ScFeCo2 (Fm-3m)
functional: DFT (r2SCAN)
density: 6.85 g/cm³
energy above competing phases: 72 meV/atom
cohesive energy: 4.72 eV/atom
states at Fermi level: 0.26 per eV per atom

Ni$_{8}$Fe (C2/m)
functional: DFT (r2SCAN)
density: 9.10 g/cm³
energy above competing phases: 8 meV/atom
cohesive energy: 4.71 eV/atom
states at Fermi level: 0.78 per eV per atom

CuN$_{2}$H$_{4}$ (C2/m)
functional: r²SCAN+rVV10
density: 2.87 g/cm³
energy above competing phases: 184 meV/atom
cohesive energy: 3.38 eV/atom

alpha-cesium monoantimonide (P2$_{1}$2$_{1}$2$_{1}$)
functional: DFT (r2SCAN)
density: 4.38 g/cm³
energy above competing phases: -38 meV/atom
cohesive energy: 2.23 eV/atom
expt.: density 4.58 g/cm³ (X-ray)

NH4In4IBr4 (Cm)
functional: r²SCAN+rVV10
density: 4.56 g/cm³
energy above competing phases: 35 meV/atom
cohesive energy: 2.91 eV/atom

Si$_{20}$BC$_{18}$N (Pmm2)
functional: DFT (r2SCAN)
density: 3.21 g/cm³
energy above competing phases: 38 meV/atom
cohesive energy: 6.34 eV/atom

SnAlAgSe$_{4}$ (I$\bar{4}$)
functional: r²SCAN+rVV10
density: 5.06 g/cm³
energy above competing phases: 14 meV/atom
cohesive energy: 3.61 eV/atom

CoS (cobalt(II) sulfide) (F$\bar{4}$3m)
functional: DFT (r2SCAN)
density: 4.27 g/cm³
energy above competing phases: -37 meV/atom
cohesive energy: 4.35 eV/atom
expt.: CoS (P63/mmc): density 5.95 g/cm³, cohesive energy 805 kJ/mol (heats of formation)

Cd$_{2}$Se$_{3}$S (Pc)
functional: r²SCAN+rVV10
density: 5.81 g/cm³
energy above competing phases: 38 meV/atom
cohesive energy: 2.77 eV/atom

KTlMoO4 (C2/m)
functional: r²SCAN+rVV10
density: 5.26 g/cm³
energy above competing phases: 1 meV/atom
cohesive energy: 4.94 eV/atom

RhSm$_{3}$O$_{7}$ (Cmcm)
functional: DFT (r2SCAN)
density: 7.57 g/cm³
energy above competing phases: 35 meV/atom

NbHfBaKO$_{6}$ (F$\bar{4}$3m)
functional: DFT (r2SCAN)
density: 6.59 g/cm³
energy above competing phases: -7 meV/atom
cohesive energy: 6.50 eV/atom

GaBi (gallium bismuthide) (P4/nmm)
functional: r²SCAN+rVV10
density: 8.61 g/cm³
energy above competing phases: 72 meV/atom
cohesive energy: 2.72 eV/atom
states at Fermi level: 0.36 per eV per atom

Sn$_{3}$Ca$_{2}$Si$_{3}$O$_{11}$ (P$\bar{6}$)
functional: r²SCAN+rVV10
density: 4.14 g/cm³
cohesive energy: 5.86 eV/atom

W6Mo (R-3m)
functional: r²SCAN+D4
density: 18.00 g/cm³
energy above competing phases: 2 meV/atom
states at Fermi level: 0.40 per eV per atom

Nd2NiPdO5 (P2/m)
functional: DFT (r2SCAN)
density: 7.57 g/cm³
energy above competing phases: 28 meV/atom